Computed values

| Compound | Space group | Method | E_form [eV per atom] |
|---|---|---|---|
| Ca2Pd3Si | R-3m | optPBE-vdW | -0.81 |